Simulation summary

Mg6Ir2Rh, slab cut parallel to the (0001) plane, film thickness ~8 Å, plane indexed on the ordered lattice, In replacing the outermost Mg atoms; GGA-PBEsol; average nearest-neighbor distance: 2.627 Å; thickness between the outermost atoms: 6.874 Å; distance from a substituted site to the nearest host atom in the film: 2.742 Å
YPd2Si(10-10) surface [P63/mmc], film thickness 14.7 Å; r²SCAN; average nearest-neighbor distance: 2.604 Å; film thickness (nucleus to nucleus): 13.35 Å; closest atom–atom distance: 2.467 Å
MoCo2 [P63/mmc], (10-10) surface, 8.0 Å film; GGA-PBEsol (remark: doubtful); average nearest-neighbor distance: 2.358 Å; film thickness (nucleus to nucleus): 6.862 Å; closest atom–atom distance: 2.191 Å
ScGaAl2O6(10-10) surface [P-3m1], film thickness 5.4 Å; r²SCAN; average nearest-neighbor distance: 1.849 Å; film thickness (nucleus to nucleus): 4.710 Å; closest atom–atom distance: 1.714 Å
Rb2PdCl3I [Amm2], (110) surface, 4.1 Å film; HSE; average nearest-neighbor distance: 2.605 Å; film thickness (nucleus to nucleus): 2.891 Å; closest atom–atom distance: 2.309 Å
KNaEuNbO5(100) surface [P4/nmm], film thickness 8.5 Å; GGA-PBEsol; average nearest-neighbor distance: 2.075 Å; film thickness (nucleus to nucleus): 9.400 Å; closest atom–atom distance: 1.795 Å
Cs2TaI6(111) surface [Fm-3m], film thickness 19.7 Å; r²SCAN; average nearest-neighbor distance: 3.076 Å; film thickness (nucleus to nucleus): 16.66 Å; closest atom–atom distance: 2.793 Å
Mg5VO6(010) surface [C2/m], film thickness 4.5 Å; r²SCAN; average nearest-neighbor distance: 2.039 Å; film thickness (nucleus to nucleus): 2.883 Å; closest atom–atom distance: 1.990 Å
BaMgPdAl [R3m], (11-20) surface, 11.2 Å film; r²SCAN; average nearest-neighbor distance: 2.787 Å; film thickness (nucleus to nucleus): 9.730 Å; closest atom–atom distance: 2.483 Å
Ti4CN3(010) surface [P2/c], film thickness 12.0 Å; r²SCAN; average nearest-neighbor distance: 2.053 Å; film thickness (nucleus to nucleus): 10.41 Å; closest atom–atom distance: 1.977 Å
CdZn3S3Se(010) surface [Cm], film thickness 5.9 Å; HSE; average nearest-neighbor distance: 2.328 Å; film thickness (nucleus to nucleus): 4.299 Å; closest atom–atom distance: 2.255 Å
BaPdZnAl(11-20) surface [R3m], film thickness 10.9 Å; r²SCAN; average nearest-neighbor distance: 2.710 Å; film thickness (nucleus to nucleus): 9.947 Å; closest atom–atom distance: 2.449 Å
Li2O [Fm-3m], (311) surface, 18.0 Å film; HSE; average nearest-neighbor distance: 1.901 Å; film thickness (nucleus to nucleus): 16.93 Å; closest atom–atom distance: 1.701 Å
Cd2ZnSe3(010) surface [Imm2], film thickness 6.3 Å; HSE; average nearest-neighbor distance: 2.520 Å; film thickness (nucleus to nucleus): 4.345 Å; closest atom–atom distance: 2.473 Å
Ti5V7(10-10) surface [P-3m1], film thickness 8.6 Å; r²SCAN; average nearest-neighbor distance: 2.459 Å; film thickness (nucleus to nucleus): 6.916 Å; closest atom–atom distance: 1.928 Å
Cu2InAlTe4(100) surface [I-42m], film thickness 12.2 Å; HSE; average nearest-neighbor distance: 2.608 Å; film thickness (nucleus to nucleus): 12.03 Å; closest atom–atom distance: 2.529 Å
4H-CdBr2, isolated sheet, 4-layer; HSE06+D3; average nearest-neighbor distance: 2.792 Å; thickness between the outermost atoms: 22.53 Å; average interlayer distance d: 6.470 Å
Co2Pt, (110) film, about 7 Å thick ({100} on the underlying cubic axes), with Rh for the outermost Co; GGA-PBEsol; average nearest-neighbor distance: 2.486 Å; thickness between the outermost atoms: 5.693 Å; distance from a substituted site to the nearest host atom in the film: 2.490 Å
Ca2GeS4(010) surface [Fddd], film thickness 12.1 Å; HSE; average nearest-neighbor distance: 2.378 Å; film thickness (nucleus to nucleus): 11.82 Å; closest atom–atom distance: 2.205 Å
La3V2N6(101) surface [I4/mmm], film thickness 3.8 Å; r²SCAN; average nearest-neighbor distance: 2.009 Å; film thickness (nucleus to nucleus): 2.998 Å; closest atom–atom distance: 1.780 Å
Cs2OsO2F4(010) surface [C2/m], film thickness 9.5 Å; HSE; average nearest-neighbor distance: 2.106 Å; film thickness (nucleus to nucleus): 9.159 Å; closest atom–atom distance: 1.723 Å
Ti3Ru2Au(101) surface [P4/mmm], film thickness 11.6 Å; r²SCAN; average nearest-neighbor distance: 2.575 Å; film thickness (nucleus to nucleus): 10.21 Å; closest atom–atom distance: 2.413 Å
Au8AgZn6, slab cut parallel to the (0001) plane, film thickness ~11 Å, plane indexed on the ordered lattice, Pd replacing the outermost Au atoms; GGA-PBEsol; average nearest-neighbor distance: 2.547 Å; thickness between the outermost atoms: 8.255 Å; distance from a substituted site to the nearest host atom in the film: 2.462 Å
BaSrMg2Bi4(100) surface [I4mm], film thickness 9.3 Å; GGA-PBEsol; average nearest-neighbor distance: 3.062 Å; film thickness (nucleus to nucleus): 7.716 Å; closest atom–atom distance: 2.778 Å
KTbS2(11-20) surface [R-3m], film thickness 4.0 Å; GGA-PBEsol; average nearest-neighbor distance: 2.709 Å; film thickness (nucleus to nucleus): 2.285 Å; closest atom–atom distance: 2.568 Å
ScAgAs2, slab cut parallel to the (101) plane, film thickness ~11 Å, plane indexed on the ordered lattice, Pd replacing the outermost Ag atoms; GGA-PBEsol; average nearest-neighbor distance: 2.616 Å; thickness between the outermost atoms: 9.689 Å; distance from a substituted site to the nearest host atom in the film: 2.416 Å
CoOsF6(11-20) surface [R-3], film thickness 7.8 Å; r²SCAN; average nearest-neighbor distance: 1.897 Å; film thickness (nucleus to nucleus): 7.768 Å; closest atom–atom distance: 1.799 Å
Hf2S(11-20) surface [P-3m1], film thickness 10.3 Å; r²SCAN; average nearest-neighbor distance: 2.555 Å; film thickness (nucleus to nucleus): 9.063 Å; closest atom–atom distance: 2.507 Å
RhNi2Zn3(101) surface [P4/mmm], film thickness 5.5 Å; r²SCAN; average nearest-neighbor distance: 2.435 Å; film thickness (nucleus to nucleus): 4.458 Å; closest atom–atom distance: 2.380 Å
Ca3MnGa3Ge2(10-10) surface [P-62m], film thickness 18.1 Å; r²SCAN; average nearest-neighbor distance: 2.797 Å; film thickness (nucleus to nucleus): 17.32 Å; closest atom–atom distance: 2.653 Å
Ga3BN2P2(11-20) surface [P3m1], film thickness 5.0 Å; r²SCAN; average nearest-neighbor distance: 1.847 Å; film thickness (nucleus to nucleus): 4.391 Å; closest atom–atom distance: 1.400 Å
WReO6 [Amm2], sheet, 1 layer; rev-vdW-DF2; average nearest-neighbor distance: 1.817 Å; thickness between the outermost atoms: 6.323 Å; unit cell dimension a: 3.753 Å; length of lattice vector b: 3.784 Å